Q: What does LDA give for ZnO (wurtzite), Be content 33.3% of cation sites (σ = 0, single SQS configuration, Zn32Be16O48) (remark: not checked against measurements)?
A: The electromechanical coupling coefficient k_t² is 4.4 %.

Q: What does HSE06 give for wurtzite Al0.75Sc0.25N with Lu on 4.17% of the cation sites (stress-free, one quasi-random Al34Sc12Lu2N48 cell) (remark: the same calculation in r2SCAN+rVV10 missed its lab check)?
A: The electromechanical coupling coefficient k_t² is 16.9 %.

Task: estimate the HSE06 result for (Ca, Sn)-codoped w-AlN with Ca on 4.17% and Sn on 4.17% of cation sites (σ = 0, single SQS configuration, Al44Ca2Sn2N48) (remark: the same calculation in r2SCAN+rVV10 missed its lab check).
Answer: electromechanical coupling coefficient k_t² 7.6 %

Task: estimate the r2SCAN+rVV10 result for cation-deficient wurtzite Al0.67Sc0.33N with 4.17% of cation sites vacant to compensate Ge on 12.5% of cation sites (σ = 0, single SQS configuration, Al24Sc16Ge6N48) (remark: this method missed its lab check).
Answer: electromechanical coupling coefficient k_t² 17.5 %

Q: What does PBEsol give for Al0.67Sc0.33N (wurtzite), B content 8.33% of cation sites ((0001) film, +2% epitaxial strain, one Al28Sc16B4N48 SQS supercell) (remark: the same calculation in r2SCAN+rVV10 missed its lab check)?
A: The electromechanical coupling coefficient k_t² is 31.8 %.

Task: estimate the r2SCAN+rVV10 result for Zn0.67Mg0.33O (wurtzite), Be content 8.33% of cation sites (σ = 0, single SQS configuration, Zn28Mg16Be4O48) (remark: not checked against measurements).
Answer: electromechanical coupling coefficient k_t² 12.7 %

Task: estimate the HSE06 result for cation-deficient wurtzite GaN with 4.17% of cation sites vacant to compensate Si on 12.5% of cation sites (σ = 0, single SQS configuration, Ga40Si6N48) (remark: not checked against measurements).
Answer: electromechanical coupling coefficient k_t² 1.8 %

Q: What does r²SCAN give for AlN (wurtzite), Er content 50% of cation sites (σ = 0, single SQS configuration, Al24Er24N48) (remark: the same calculation in r2SCAN+rVV10 missed its lab check)?
A: The electromechanical coupling coefficient k_t² is 21.7 %.

Task: estimate the LDA result for (Ca, Ti)-codoped w-Al0.67Sc0.33N with Ca on 4.17% and Ti on 4.17% of cation sites (σ = 0, single SQS configuration, Al28Sc16Ti2Ca2N48) (remark: the same calculation in r2SCAN+rVV10 missed its lab check).
Answer: electromechanical coupling coefficient k_t² 28.9 %

Task: estimate the r2SCAN+rVV10 result for AlN (wurtzite), Sc content 41.7% of cation sites ((0001) film, +2% epitaxial strain, one Al28Sc20N48 SQS supercell) (remark: this method missed its lab check; functionals disagree widely).
Answer: electromechanical coupling coefficient k_t² 44.1 %

Task: estimate the PBEsol result for AlN (wurtzite), Lu content 16.7% of cation sites ((0001) film, -2% epitaxial strain, one Al40Lu8N48 SQS supercell) (remark: the same calculation in r2SCAN+rVV10 missed its lab check).
Answer: electromechanical coupling coefficient k_t² 6.2 %

Task: estimate the r²SCAN result for wurtzite GaN with Sc on 58.3% of the cation sites (stress-free, one quasi-random Sc28Ga20N48 cell) (remark: not checked against measurements).
Answer: electromechanical coupling coefficient k_t² 41.0 %

Task: estimate the r2SCAN+rVV10 result for wurtzite AlN with Y on 8.33% of the cation sites ((0001) film at -2% biaxial strain, one quasi-random Al44Y4N48 cell) (remark: this method missed its lab check).
Answer: electromechanical coupling coefficient k_t² 5.1 %

Task: estimate the HSE06 result for (Mg, Mo)-codoped w-AlN with Mg on 25% and Mo on 8.33% of cation sites (σ = 0, single SQS configuration, Al32Mg12Mo4N48) (remark: the same calculation in r2SCAN+rVV10 missed its lab check).
Answer: electromechanical coupling coefficient k_t² 10.5 %

Task: estimate the LDA result for (Sr, Ti)-codoped w-AlN with Sr on 8.33% and Ti on 8.33% of cation sites (σ = 0, single SQS configuration, Al40Sr4Ti4N48) (remark: the same calculation in r2SCAN+rVV10 missed its lab check).
Answer: electromechanical coupling coefficient k_t² 8.0 %

Q: What does PBEsol give for wurtzite GaN with Zn on 25% of the cation sites and Ti on 25% of the cation sites (stress-free, one quasi-random Ga24Zn12Ti12N48 cell) (remark: not checked against measurements)?
A: The electromechanical coupling coefficient k_t² is 2.9 %.

Q: What does LDA give for (Ca, Ta)-codoped w-AlN with Ca on 33.3% and Ta on 16.7% of cation sites (σ = 0, single SQS configuration, Al24Ca16Ta8N48) (remark: the same calculation in r2SCAN+rVV10 missed its lab check; functionals disagree widely)?
A: The electromechanical coupling coefficient k_t² is 39.0 %.

Q: What does LDA give for wurtzite Al0.67Sc0.33N with Ga on 8.33% of the cation sites ((0001) film at -2% biaxial strain, one quasi-random Al28Sc16Ga4N48 cell) (remark: the same calculation in r2SCAN+rVV10 missed its lab check)?
A: The electromechanical coupling coefficient k_t² is 12.2 %.

Q: What does PBEsol give for wurtzite AlN with Sc on 27.1% of the cation sites (stress-free, one quasi-random Al35Sc13N48 cell) (remark: the same calculation in r2SCAN+rVV10 missed its lab check)?
A: The electromechanical coupling coefficient k_t² is 18.4 %.

Q: What does PBEsol give for (B, Y)-codoped w-AlN with B on 16.7% and Y on 16.7% of cation sites (σ = 0, single SQS configuration, Al32B8Y8N48) (remark: the same calculation in r2SCAN+rVV10 missed its lab check)?
A: The electromechanical coupling coefficient k_t² is 10.4 %.

Task: estimate the r²SCAN result for (Ca, Ti)-codoped w-AlN with Ca on 12.5% and Ti on 12.5% of cation sites (σ = 0, single SQS configuration, Al36Ca6Ti6N48) (remark: the same calculation in r2SCAN+rVV10 missed its lab check).
Answer: electromechanical coupling coefficient k_t² 8.7 %

Q: What does r²SCAN give for cation-deficient wurtzite Al0.75Sc0.25N with 4.17% of cation sites vacant to compensate Hf on 12.5% of cation sites (σ = 0, single SQS configuration, Al28Sc12Hf6N48) (remark: the same calculation in r2SCAN+rVV10 missed its lab check)?
A: The electromechanical coupling coefficient k_t² is 23.6 %.

Q: What does PBEsol give for (In, Lu)-codoped w-AlN with In on 8.33% and Lu on 8.33% of cation sites (σ = 0, single SQS configuration, Al40In4Lu4N48) (remark: the same calculation in r2SCAN+rVV10 missed its lab check)?
A: The electromechanical coupling coefficient k_t² is 8.1 %.

Q: What does HSE06 give for wurtzite AlN with Be on 25% of the cation sites and Ti on 25% of the cation sites (stress-free, one quasi-random Al24Be12Ti12N48 cell) (remark: the same calculation in r2SCAN+rVV10 missed its lab check; linear only in small strains)?
A: The electromechanical coupling coefficient k_t² is 15.9 %.